First-principles data

* GaO (space group Imm2): r2SCAN meta-GGA conduction-band effective mass 0.26 m₀
* RbInBiH (space group R3m): DFT (PBEsol) (remark: without LO-TO splitting) highest Γ-point phonon frequency 1344 cm^-1
* Nb2S3Te, two-dimensional crystal, +0.8% uniaxial strain along the shortest lattice vector: r2SCAN+rVV10 (remark: doubtful) workfunction 5.96 eV
* Al2SeSCl2 (space group Pm), -1.2% axial strain in the [010] direction: rev-vdW-DF2 direction-averaged hole mass mh (harmonic mean) 0.744 m₀, 50th-percentile optical transition energy 7.126 eV